Within PBE, Mn3 S4 [Fd3̄m] (+1.2% (111) biaxial strain) is found to have a net magnetic moment of 0.4 μB per atom.